hexagonal La2O3 in P-3m1, Ge on La's site next to interstitial O, charge +2, spin 1/2, about C1 symmetry, nucleus: La with 7 O at 2.34 to 2.81 Å, 4.78 Å from the atom with the most spin by HSE (remark: the isotropic part lacks core polarization) -> smallest-magnitude principal value of the ¹³⁹La hyperfine tensor 5.49 MHz, middle eigenvalue of the ¹³⁹La hyperfine interaction tensor (ordered by absolute value) 5.59 MHz, largest-magnitude principal value of the HFC tensor A(¹³⁹La) 9.68 MHz